Simulation summary

WSe3 (Pm-3m) by r²SCAN+rVV10 (remark: doubtful: it includes the strain energy of another functional's geometry) → E − E(P4/mbm) 249.4 meV atom⁻¹
LaFeO3 (Imma, #74) by MACE-MPA-0 (machine-learned potential) → E − E(P4/mbm) -34.16 meV atom⁻¹